Q: What does rev-vdW-DF2 give for adsorbed RhCl(CO)₂ on Rh(211) with preadsorbed Si at 3.7 atoms/nm² (supercell area of 1.07 nm²) (remark: a bond is so stretched that an adsorbate may be little more than its pieces; a ligand is bound by another atom than usual; an adsorbed state may be short-lived; it may split as it lands)?
A: The shortest bond from adsorbate Rh to surface Si is 2.31 Å, the shortest bond from adsorbate Rh to surface Rh is 2.83 Å, the shortest bond from adsorbate C to surface Rh is 2.00 Å, the shortest bond from adsorbate Cl to surface Rh is 2.42 Å, the Rh-C bond length within the adsorbate is 1.87 Å and the longest C-O bond length within the adsorbate is 1.21 Å.